{"compound": "3C-carborundum", "system": "Cu_C, 1 × 10²⁰ cm⁻³ defects in the +2 charge state, 1 unpaired electron each, at 300 K in the relaxation time approximation, excluding scattering by free carriers", "method": "PBEsol (partly with r²SCAN force constants) + T-matrix and Boltzmann transport", "remark": "the same calculation in r2SCAN missed its lab check on dopants that give free carriers; the defect's scattering is probably a little low; leaves out scattering by the defect's spin or reorientation; may not be converged in the phonon mesh; rough, as its electronic state depends on the k-points; sensitive to a small gap between the defect's levels", "frequency below which phonons carry 50% of the heat [THz]": 3.6, "phonon MFP Λ at κ_cum/κL = 50% [nm]": 250}